low-cristobalite SiO2 (101) facet terminated by single silanols at 4.9/nm², O atom (in C4H11O3Si; bonded to C and Si; accepting an H bond from O) of the adsorbed product of the step O-Si(OEt)3* + H2O → O-Si(OH)(OEt)2* + EtOH (earlier: Si(OEt)4 binds at O-H and loses OEt as EtOH), adsorption density 0.61 nm⁻² by HSE06 ΔSCF on r²SCAN+rVV10 geometries (remark: its lab check passed, but had no case like this; the product may have lower forms) → core-level O 1s binding energy (from the vacuum level of the adsorbate-free surface, calibrated to one measured line) 538.18 eV, core-level O 1s binding-energy shift (relative to the substrate's own line) 0.23 eV
hydroxylated α-Al2O3(0001), with 15.3 bridging OH per nm², O atom (in C2F3O2; bonded to C, and to Al of the surface) of the adsorbed product of the step OH* + CF3COOH → O2CCF3* + H2O, coverage 0.73 per nm² by r²SCAN ΔSCF on r²SCAN+rVV10 geometries (remark: its lab check passed, but had no case like this; the product may have lower forms) → core-level O 1s binding energy (from the vacuum level of the adsorbate-free surface, calibrated to one measured line) 536.78 eV, core-level O 1s binding-energy shift (relative to the substrate's own line) 2.54 eV, initial-state part of the O 1s shift (relative to the substrate's own line) 2.10 eV, final-state (screening) part of the O 1s shift (relative to the substrate's own line) 0.44 eV
amorphous HfO2 with 6.7 F per nm², surface O atom (bonded to H and 3 Hf; 3.4 Å below the adsorbate-free surface's top heavy atom) beside reacted acetic acid (split into C2H3O2 (on Hf) and H (on O)), coverage 0.84 per nm² by HSE06 ΔSCF on r²SCAN+rVV10 geometries (remark: its lab check passed, but had no case like this; one small patch, and a learned potential made the glass; the surface is metastable, as it has a lower form; other products may be lower) → core-level O 1s binding energy (from the vacuum level of the adsorbate-free surface, calibrated to one measured line) 537.94 eV, core-level O 1s binding-energy shift (relative to the substrate's own line) 2.31 eV